## WRu₃ (space group P6̄m2)
r2SCAN meta-GGA results
bulk modulus: 327 GPa

## La₃TiBi₅ (space group P6₃/mcm)
r2SCAN meta-GGA results
bulk modulus: 56 GPa